First-principles data

Formula, Space group, Case, Method, Result
Li6SbAs, P-6m2, 1 + 1 superlattice, PET-OMAD-S (machine-learned potential), G_VRH 25.42 GPa; E_Hill 59.84 GPa; ω_max(Γ) of the simulation cell 458.1 cm^-1; ν_H 0.177; aggregate compressional wave velocity V_P 4.790 km s⁻¹; S-wave velocity of the polycrystalline material 3.000 km s⁻¹
Cr2GaB, "P6_3/mmc, No. 194", -, PET-OMat-S (machine-learned potential), G_VRH 105.2 GPa; E_Hill 257.5 GPa; stiffness matrix element C11 266.2 GPa; stiffness matrix element C12 69.31 GPa; stiffness matrix element C13 116.6 GPa; stiffness matrix element C33 270.8 GPa
LiAu2Si, Fm-3m, -, PET-OMat-S (machine-learned potential), G_VRH 19.16 GPa; E_Hill 53.67 GPa; stiffness matrix element C11 98.71 GPa; stiffness matrix element C12 85.79 GPa; stiffness matrix element C44 38.10 GPa; ν_H 0.401
TiTaAlN, P-6m2, -, PET-MAD-S 1.6 (machine-learned potential), G_VRH 114.7 GPa; E_Hill 276.8 GPa; stiffness matrix element C11 282.9 GPa; stiffness matrix element C12 75.19 GPa; stiffness matrix element C13 93.19 GPa; stiffness matrix element C33 330.8 GPa
HfS2Cl2, "P-1, No. 2", -, PET-MAD-S 1.6+D3(BJ) (machine-learned potential), G_VRH 15.50 GPa; E_Hill 38.64 GPa; ω_max(Γ) of the simulation cell 538.4 cm^-1; ν_H 0.246
HfGeO4, "P-42_1m, No. 113", -, PET-OMAD-S (machine-learned potential), G_VRH 110.7 GPa; E_Hill 283.7 GPa; stiffness matrix element C11 275.1 GPa; stiffness matrix element C12 177.5 GPa; stiffness matrix element C13 152.6 GPa; stiffness matrix element C33 464.2 GPa
BaCaF2, "R-3m, No. 166", -, PET-MAD-S 1.6 (machine-learned potential), G_VRH 23.60 GPa; E_Hill 59.48 GPa; stiffness matrix element C11 73.47 GPa; stiffness matrix element C12 22.72 GPa; stiffness matrix element C13 24.42 GPa; stiffness matrix element C33 82.79 GPa
pyrite-type SnN2, -, -, PET-OMAD-S (machine-learned potential), G_VRH 145.7 GPa; E_Hill 349.9 GPa; stiffness matrix element C11 394.4 GPa; stiffness matrix element C12 95.20 GPa; stiffness matrix element C44 143.1 GPa; ν_H 0.201
Hg3ZnSeS2Te, "Cm, No. 8", -, LDA, G_VRH 17.08 GPa; E_Hill 46.81 GPa; ω_max(Γ) of the simulation cell 288.0 cm^-1; ν_H 0.370; aggregate compressional wave velocity V_P 3.328 km s⁻¹; S-wave velocity of the polycrystalline material 1.511 km s⁻¹
Zn5NiV4O16, C2/m, -, MACE-MPA-0 (machine-learned potential), "G_VRH 40.86 GPa; E_Hill 109.4 GPa; ω_max(Γ) of the simulation cell 846.6 cm^-1; E_mix (ref. Zn3V2O8 and Ni3V2O8, both Cmce) 2.053 meV atom⁻¹; ν_H 0.339; aggregate compressional wave velocity V_P 6.014 km s⁻¹"
Mg2TiTaN4, P2/m, -, SevenNet-0 (machine-learned potential), G_VRH 88.52 GPa; E_Hill 228.1 GPa; ν_H 0.288; aggregate compressional wave velocity V_P 6.668 km s⁻¹; S-wave velocity of the polycrystalline material 3.637 km s⁻¹; θ_D^el 554.3 K
Li4BaSr3P4, C2/m, -, PET-OMAD-S (machine-learned potential), "G_VRH 32.28 GPa; E_Hill 77.47 GPa; ω_max(Γ) of the simulation cell 413.3 cm^-1; E_mix (ref. LiBaP and LiSrP, both P63/mmc) 5.362 meV atom⁻¹; ν_H 0.200; aggregate compressional wave velocity V_P 5.020 km s⁻¹"
ZnHgSeTe, "P3m1, No. 156", -, PBEsol, G_VRH 17.31 GPa; E_Hill 46.49 GPa; stiffness matrix element C11 70.07 GPa; stiffness matrix element C12 39.16 GPa; stiffness matrix element C13 33.03 GPa; stiffness matrix element C33 93.91 GPa
Zn3InAlSe3S3, "P1, No. 1", -, PET-OMat-S (machine-learned potential), "G_VRH 23.31 GPa; E_Hill 58.61 GPa; ω_max(Γ) of the simulation cell 413.6 cm^-1; E_mix (ref. Zn3InAlSe6 and Zn3InAlS6, both R3) 1.316 meV atom⁻¹; ν_H 0.257; aggregate compressional wave velocity V_P 4.109 km s⁻¹"
Cu2InCoSe4, I-42m, -, PET-OMat-S (machine-learned potential), G_VRH 21.31 GPa; E_Hill 57.81 GPa; stiffness matrix element C11 86.87 GPa; stiffness matrix element C12 62.58 GPa; stiffness matrix element C13 56.58 GPa; stiffness matrix element C33 80.43 GPa
WNbSiGe, "Pmm2, No. 25", -, PET-OMAD-S (machine-learned potential), G_VRH 64.57 GPa; E_Hill 173.5 GPa; ν_H 0.344; aggregate compressional wave velocity V_P 5.223 km s⁻¹; S-wave velocity of the polycrystalline material 2.548 km s⁻¹; θ_D^el 339.9 K
KZn2AlS4, "I-42m, No. 121", -, PBEsol, G_VRH 13.25 GPa; E_Hill 36.47 GPa; ω_max(Γ) of the simulation cell 453.4 cm^-1; ν_H 0.376; aggregate compressional wave velocity V_P 4.648 km s⁻¹; S-wave velocity of the polycrystalline material 2.070 km s⁻¹
ReAlPb, "I4mm, No. 107", -, PBEsol, G_VRH 95.42 GPa; E_Hill 233.1 GPa; stiffness matrix element C11 272.2 GPa; stiffness matrix element C12 107.7 GPa; stiffness matrix element C13 86.21 GPa; stiffness matrix element C33 182.2 GPa
WMoPt4, P4/mmm, -, SevenNet-l3i5 (machine-learned potential), G_VRH 54.05 GPa; E_Hill 151.6 GPa; stiffness matrix element C11 343.5 GPa; stiffness matrix element C12 184.1 GPa; stiffness matrix element C13 240.6 GPa; stiffness matrix element C33 315.9 GPa
NbNiCuAl, "P-6m2, No. 187", -, SevenNet-l3i5 (machine-learned potential), G_VRH 44.30 GPa; E_Hill 122.4 GPa; stiffness matrix element C11 231.1 GPa; stiffness matrix element C12 161.5 GPa; stiffness matrix element C13 127.1 GPa; stiffness matrix element C33 253.1 GPa
HgCdS2, "P3m1, No. 156", -, PBEsol, G_VRH 16.45 GPa; E_Hill 45.25 GPa; stiffness matrix element C11 84.74 GPa; stiffness matrix element C12 52.94 GPa; stiffness matrix element C13 44.38 GPa
WPd3In2, "P4/mmm, No. 123", -, PET-OMat-S (machine-learned potential), G_VRH 42.89 GPa; E_Hill 117.0 GPa; stiffness matrix element C11 207.1 GPa; stiffness matrix element C12 101.1 GPa; stiffness matrix element C13 123.9 GPa; stiffness matrix element C33 172.6 GPa
PbNbP2O8, "C2/m, No. 12", -, PBEsol, G_VRH 35.08 GPa; E_Hill 89.93 GPa; ν_H 0.282; aggregate compressional wave velocity V_P 4.841 km s⁻¹; S-wave velocity of the polycrystalline material 2.669 km s⁻¹; θ_D^el 369.4 K
Na2TlGaSe6, "Cm, No. 8", -, PET-OMat-S (machine-learned potential), G_VRH 7.17 GPa; E_Hill 19.00 GPa; ν_H 0.325; aggregate compressional wave velocity V_P 2.468 km s⁻¹; S-wave velocity of the polycrystalline material 1.257 km s⁻¹; θ_D^el 136.4 K
V4MoAl, "P4/mmm, No. 123", -, PET-MAD-S 1.6 (machine-learned potential), G_VRH 55.24 GPa; E_Hill 148.0 GPa; stiffness matrix element C11 223.9 GPa; stiffness matrix element C12 123.1 GPa; stiffness matrix element C13 118.0 GPa; stiffness matrix element C33 218.8 GPa
Cu6Te3Se, "R3, No. 146", -, MACE-MPA-0 (machine-learned potential), G_VRH 15.93 GPa; E_Hill 43.52 GPa; stiffness matrix element C11 90.98 GPa; stiffness matrix element C12 46.84 GPa; stiffness matrix element C13 39.48 GPa; stiffness matrix element C33 63.92 GPa
Li2BaTiO4, "I-42m, No. 121", -, SevenNet-l3i5 (machine-learned potential), G_VRH 29.31 GPa; E_Hill 76.96 GPa; stiffness matrix element C11 117.7 GPa; stiffness matrix element C12 56.79 GPa; stiffness matrix element C13 43.84 GPa; stiffness matrix element C33 97.75 GPa
CaMnBr6, C2, -, rVV10, G_VRH 5.53 GPa; E_Hill 14.78 GPa; ω_max(Γ) of the simulation cell 255.8 cm^-1; max. atomic spin moment m_s 2.968 μ_B; ν_H 0.336
Cs2Na3LiBiAs, "Pm, No. 6", -, LDA, G_VRH 7.35 GPa; E_Hill 19.04 GPa; ν_H 0.295; aggregate compressional wave velocity V_P 2.520 km s⁻¹; S-wave velocity of the polycrystalline material 1.358 km s⁻¹; θ_D^el 141.3 K
HfTa2W3C6, P4/mmm, -, PET-MAD-S 1.6 (machine-learned potential), G_VRH 144.5 GPa; E_Hill 374.9 GPa; stiffness matrix element C11 485.9 GPa; stiffness matrix element C12 303.9 GPa; stiffness matrix element C13 132.5 GPa; stiffness matrix element C33 667.5 GPa
ZnRuAs, "P4/nmm, No. 129", -, MACE-MPA-0 (machine-learned potential), G_VRH 44.15 GPa; E_Hill 116.1 GPa; stiffness matrix element C11 166.6 GPa; stiffness matrix element C12 73.12 GPa; stiffness matrix element C13 69.09 GPa; stiffness matrix element C33 182.3 GPa
CrRe3Fe2Al2, "Fmmm, No. 69", -, PBEsol, G_VRH 117.4 GPa; E_Hill 308.2 GPa; ω_max(Γ) of the simulation cell 422.7 cm^-1; ν_H 0.312; aggregate compressional wave velocity V_P 5.849 km s⁻¹; S-wave velocity of the polycrystalline material 3.056 km s⁻¹